Crystal & Functional & Remark & Result \\
\hline
substitutional La on the W site in freestanding 2H-WS2 monolayer & r2SCAN+rVV10+SOC & such values missed their lab check & (0/1+) CTL above the VBM -0.23 eV; (0/1+) CTL below the CBM 1.94 eV; (+1/0) transition level referenced to vacuum -5.95 eV; (1-/0) CTL above the VBM 0.70 eV; (1-/0) CTL below the CBM 1.01 eV; (0/-1) transition level referenced to vacuum -5.02 eV \\
Ta substitution at Mo paired with a neighbouring H adatom, free-standing 2D 2H-MoTe2 & r2SCAN+rVV10+SOC & the same atoms are lower as another defect; such values missed their lab check & (1-/0) CTL above the VBM 1.29 eV; (1-/0) CTL below the CBM -0.25 eV; (0/-1) transition level referenced to vacuum -3.66 eV \\